Simulation summary

[r2SCAN+rVV10] a-SiO₂ terminated by OH at an areal density of 4.1 nm⁻², band of the antisymmetric C-H stretch of CH3 bonded to C (mixed with the antisymmetric C-H stretch of CH3 bonded to N; 3 modes per cell) at the reacting site before the step (O)2Hf(NEtMe)2* + H2O → (O)2Hf(NEtMe)(OH)* + HNEtMe (earlier: Hf(NEtMe)4 binds at O-H and loses NEtMe as HNEtMe, then the grafted group loses NEtMe as HNEtMe to another O-H), cell area 1.5 nm² (remark: one small patch, and a learned potential made the glass): average interatomic distance in the bonds that stretch = 1.092 angstrom, bond-projected interatomic force constant in Cartesian coordinates = 30.1 eV/Å²